DFT results

* Tl2Ag3InTe4 (P42/mcm): r2SCAN+rVV10 formation enthalpy -0.2 eV/atom
* hexagonal GaAuMn (P-62m, hexagonal): r²SCAN computed E<sub>g</sub> 0.0 eV